- Ba2PmAg5S6 (C2/m): r2SCAN meta-GGA hole mass (along b) 0.59 m_e, hole mass (at 19° from [10−1]) 1.5 m_e, hole mass (at 7° from [101]) 2.5 m_e
- CsBiZn2Cl8 (R-3): r2SCAN+rVV10 hole mass (in the ab plane) 7.9 m_e
- Ag2PO3F (C2/c): r2SCAN meta-GGA hole mass (at 2° from a) 3.9 m_e, hole mass (along b) 11 m_e, hole mass (at 2° from the normal to the ab plane) 35 m_e
- LiTlPtO4 (Imma): r2SCAN meta-GGA hole mass (along b) 1.0 m_e, hole mass (along c) 1.5 m_e, hole mass (along a) 4.4 m_e